Calculated properties

| formula | space group | system | method | remark | result |
|---|---|---|---|---|---|
| second transition state in the aqueous cleavage of the Si-N bond of Si(NH2)3-N(SiH3)2 (a cluster model of silicon nitride) by HF with acetic acid | - | 3 further explicit waters, etchant at 1 mol/L, its parts already together, associative path; at this point: H transfer | B3LYP-D4/C-PCM | - | d(Si–N) for the bond to the leaving group 1.757 Å; imag. freq. (abs. value) 485 cm⁻¹ |
| gas-phase reaction PH2(OSiMe3) → PH + SiMe3(OH) | - | - | transition-state theory on ωB97M-V//PBE0-D3(BJ) | not checked against measurements; the products need a change of spin | log10 of the high-pressure-limit unimolecular rate constant k∞ in s⁻¹ at 200 °C -16.7; log10 of the high-pressure-limit unimolecular rate constant k∞ in s⁻¹ at 300 °C -11.4; log10 of the high-pressure-limit unimolecular rate constant k∞ in s⁻¹ at 400 °C -7.7 |
| polar o-Hf$_{0.5}$Zr$_{0.5}$O$_{2}$ with 3.12% of the cations replaced by Ca and 1.56% of the O sites left vacant as compensation | - | (001) epitaxial film, -2% biaxial strain, alloy modeled by one Zr$_{16}$Hf$_{15}$CaO$_{63}$ SQS, polarization reversal of 32 formula units along the lowest path found without constraints | r2SCAN meta-GGA | not checked against measurements; the path passes a structure below both polar states | transition-state energy for polarization switching, relative to the initial polar state 29.4 meV per formula unit |
| Mo(110) (clean surface) | - | MoO2Cl2 adsorbed on a full inhibitor layer of benzaldehyde (bound by benzaldehyde → C7H5O* + ½ H2; 2.0 per nm²), less one molecule per cell,, surface cell area 1.54 nm² | optB88-vdW//r²SCAN+rVV10 | not checked against measurements | energy of molecular adsorption, with negative values meaning bound -4.43 eV |
| amorphous InGaZnO4 of low density (5.53 g/cm³) | - | O atom (bonded to 1 In, 1 Ga and 1 Zn; 2.82 Å from the defect) at an O vacancy (charge 0; the missing O was bonded to 2 In and 1 Zn; nearest metals In at 1.6 Å, In at 1.9 Å, Zn at 3.4 Å, Zn at 3.4 Å and Zn at 3.5 Å) | HSE06 on r²SCAN geometries | such values missed their lab check; a learned potential made the glass | C_Q(¹⁷O) 5.45 MHz |
| c-elemental silicon | - | (Ga$_{\mathrm{Si}}$ + C$_{\mathrm{i}}$) complex, overall spin moment 1 μB when the defect charge is 0, 0 μB when it is -1, metastable arrangement when it is -1 | HISS + one-dimensional multiphonon theory with HSE06 coupling | such values missed their lab check badly, and real capture can be far faster | σ$_{n}$(T = 300 K) for direct multiphonon capture of an electron at a defect of charge 0 4.7e-15 cm² |
| bare Ru(0001) | - | F atom (bonded to Ta; F-Ta 1.88 Å) of intact adsorbed TaF5, coverage 0.99 per nm² | RPBE ΔSCF on r²SCAN+rVV10 geometries | not checked against measurements; a charge-transfer final state, so the main line may lie higher | F 1s BE shift (adsorbate-free surface's work function added, ref. Ta-bound F in TaF$_{5}$ gas, 1.84 Å from its non-H neighbor) -4.32 eV |
| OH-terminated a-SiO$_{2}$, 4.1 OH/nm² | - | etch step (*O)SiF3 + HF(g) → *OH + SiF4(g) (HF breaking the last Si-O back bond; once the site has reacted with 2 HF), four-coordinate silicon site, initial bond distances 1.56, 1.57 and 1.57 Å to fluorine and 1.60 Å to oxygen, 1.45 nm² cell | transition-state theory on ωB97M-V//r²SCAN+rVV10 with a CCSD(T) cluster correction | r2SCAN+rVV10 missed its lab check on barriers; a lower path may exist; one patch of a glass that a learned potential made; one site of one small amorphous model; the surface is metastable, as it has a lower form | log10 of the rate in s⁻¹ at which a free site reacts over the barrier with the gas at 1 Torr, 25 °C -13.5; log10 of the rate in s⁻¹ at which a free site reacts over the barrier with the gas at 1 Torr, 250 °C -6.7; log10 of the rate in s⁻¹ at which a free site reacts over the barrier with the gas at 1 Torr, 600 °C -3.1; log10 of the first-order rate constant in s⁻¹ for reaction of the adsorbed reactant at 25 °C -10.0; log10 of the first-order rate constant in s⁻¹ for reaction of the adsorbed reactant at 250 °C -0.4; log10 of the first-order rate constant in s⁻¹ for reaction of the adsorbed reactant at 600 °C 4.7 |
| amorphous In-Ga-Zn oxide (In:Ga:Zn = 2:2:1) | - | O atom (bonded to 1 In, 1 Ga and 1 Zn; 1.79 Å from the defect) at interstitial H (charge -1; as a hydroxyl; nearest metals Zn at 2.4 Å, In at 2.7 Å, In at 2.8 Å, Ga at 2.9 Å and In at 3.1 Å) | LAK on r²SCAN geometries | such values missed their lab check; a learned potential made the glass; metals trap two of the electrons, and in HSE06 such forms are almost never as stable as charge +1 | C_Q(¹⁷O) 3.71 MHz |
| adsorbed layer of Cl atoms on Ni/Si-terminated NiSi(111) | - | supercell area of 1.16 nm² | optB88-vdW//rev-vdW-DF2 | not checked against measurements; the surface itself rearranges | adlayer formation energy per adsorbate at 11.2/nm², with gas-phase Cl$_{2}$ as the reference state -1.58 eV |
| W(110) (clean surface) | - | reaction [S]* + HfCl4 → Cl* + [S]HfCl3* at a full inhibitor layer of butanethiol (bound by BuSH → C4H9* + S* + ½ H2; 2.7 per nm²), surface cell area 1.48 nm² | r²SCAN+rVV10 | an unconfirmed saddle | atoms-in-molecules (AIM) charge of the reacting W atom at the transition state 0.29 e; atoms-in-molecules (AIM) charge of the reacting S atom at the transition state -1.08 e; atoms-in-molecules (AIM) charge of the reacting Hf atom at the transition state 2.34 e; atoms-in-molecules (AIM) charge of the reacting Cl atom at the transition state -0.64 e |
| pentatungsten trisilicide (W$_{5}$Si$_{3}$) | I4/mcm, #140 | C$_{\mathrm{i}}$ center | DFT (PBEsol) | not checked against measurements | defect formation energy relative to the lowest-energy C site at the W-rich limit where a native defect becomes spontaneous 0.80 eV; defect formation energy relative to the lowest-energy C site at the Si-rich limit where a native defect becomes spontaneous 0.47 eV; ΔE$_{f}$ relative to the most stable C site (midpoint chemical potentials) 0.15 eV |
| isolated Ta atom on defective free-standing ML 1T-TiS$_{2}$ (one V_S, upper S sublayer) | - | - | rev-vdW-DF2 on r²SCAN+rVV10 geometries | not checked against measurements; the atom pulls one of the sheet's from its place; a trap on the path costs more to leave; from below, a trap on the path costs more to leave; assumes that the spin changes freely | E$_{a}$ for penetration of the sheet from above, from the landing site 1.35 eV; E$_{b}$(bottom→top) through the sheet, referenced to the landing site 1.03 eV |
| amorphous HfO$_{2}$ film surface with an areal OH density of 6.7/nm² | - | reaction OH* + nPrCOOH → C4H7O2* + H2O (nPrCOOH = butanoic acid), supercell area 1.19 nm², p$_{gas}$ = 10 Pa | transition-state theory on HSE06-D3(BJ)//r²SCAN+rVV10 | r2SCAN+rVV10 missed its lab check on sticking probabilities; an upper limit; no saddle was found; one patch of a glass that a learned potential made; with estimated vibrations | log10 of the reaction probability per surface collision at 250 °C 0.0 |
| isolated system of one neutral magnesium atom and one neutral manganese atom | - | pair energy minus the sum of the isolated-atom energies, lowest state found | scalar-relativistic ωB97M-V | not checked against measurements | V(r = 2.8 Å) 0.290 eV; V(r = 3 Å) 0.125 eV |
| single adsorbed Ir atom on Ir(111) surface-alloyed with Cr to 25% of the top layer | - | - | transition-state theory on RPBE with PBEsol's prefactor | not checked against measurements; the program warned about an electronic state; the added element's arrangement is assumed | jump rate per path along the easiest diffusion direction at 25 °C 33000 s⁻¹; jump rate per path along the easiest diffusion direction at 100 °C 1.2e+06 s⁻¹; jump rate per path along the easiest diffusion direction at 250 °C 7.8e+07 s⁻¹; jump rate per path along the easiest diffusion direction at 400 °C 7.7e+08 s⁻¹ |